## Hf3Ni2Zn9 in Immm
mBEEF results
remark: doubtful: it includes the strain energy of another functional's geometry
formation energy from the elements: -0.25 eV/atom

## Ba3Mg5ZnSb6 in P31m
hybrid DFT (HSE06) results
remark: doubtful: it includes the strain energy of another functional's geometry
formation energy from the elements: -0.87 eV/atom

## strontium copper indium sulfide (SrCuInS$_3$) in #11
r2SCAN+D3(BJ)-ATM results
formation energy from the elements: -1.28 eV/atom

## Ba$_2$MgAu$_6$Al intermetallic in #166
DFT (r2SCAN) results
formation energy from the elements: -0.64 eV/atom

## zirconium gallium phosphide (Zr$_6$Ga$_2$P) in #189
hybrid DFT (HSE06) results
formation energy from the elements: -0.80 eV/atom

## nickel silver antimonide (Ni$_3$Ag$_6$Sb$_2$) in #12
DFT (r2SCAN) results
remark: doubtful: it includes the strain energy of another functional's geometry
formation energy from the elements: 0.19 eV/atom

## Sn$_2$SiGeTe$_6$ in #157
rev-vdW-DF2 results
formation energy from the elements: -0.14 eV/atom

## TaPdTe2 in P21/c, sheet, 1 layer
r2SCAN+D3(BJ) results
formation energy from the elements: -0.29 eV/atom

## TiNb$_2$Ru$_3$ intermetallic in #164
hybrid DFT (HSE06) results
remark: doubtful: it includes the strain energy of another functional's geometry
formation energy from the elements: -0.53 eV/atom

## zirconium molybdenum germanide (ZrMoGe) in #62
DFT (LDA) results
remark: doubtful: it includes the strain energy of another functional's geometry
formation energy from the elements: -0.64 eV/atom

## Ca$_2$La$_2$Ir$_8$As$_7$P in #107
DFT (r2SCAN) results
formation energy from the elements: -0.76 eV/atom

## barium strontium rhodium hydride (BaSr$_3$Rh$_2$H$_{10}$) in #25
PET-OMat-S (machine-learned potential) results
formation energy from the elements: -0.56 eV/atom